HfLaPO₆ (P312), on the lattice of LaHfSbO6
functional: r²SCAN
elastic modulus C13: 27.31 GPa
elastic modulus C33: 123.3 GPa
elastic modulus C44: 29.66 GPa
Poisson's ratio ν_H in the Hill approximation: 0.282
v_L (polycrystal): 5.016 km/s
aggregate shear-wave velocity V_S: 2.764 km/s

Lu3GeS2 (C2/c)
functional: GGA-PBEsol
V/N: 20 A^3/atom

NiAlCl6 (C2/m)
functional: HSE
net spin moment: 0.1 μB per atom

Mo₃TiS₂Te₆ (P3m1)
functional: r²SCAN+rVV10
V/N: 24 A^3/atom

InAl2 (P-3m1), -3% biaxial strain in the (0001) plane
functional: r²SCAN
N(E) within ~0.2 eV of E_F: 0.382 states/eV per atom
mean carrier speed at the Fermi energy: 13.50 10⁵ m/s
energy difference ΔE with respect to the unstrained lattice: 14.59 meV atom⁻¹
mean in-plane stress σ_∥ (positive = tensile): -3.900 GPa

Zn₄PbSe₅ (I-4m2)
functional: r²SCAN
mass density: 5.630 g cm⁻³
average nearest-neighbor distance: 2.512 Å
lattice parameter a: 4.085 Å
unit-cell edge length c: 30.52 Å
average distance from the Se site to its first coordination shell: 2.466 Å

Bi (I4/mmm)
functional: GGA-PBEsol
N(E) within ~0.2 eV of E_F: 0.639 states/eV per atom
mean carrier speed at the Fermi energy: 13.78 10⁵ m/s

ordered Ba₀.₅Ca₀.₅ZnSn (Imm2), at 4 GPa
functional: GGA-PBEsol
remark: doubtful: it relaxed to a cell whose proportions differ from the given one's by over 8%
calculated band gap E_g: 0.0 eV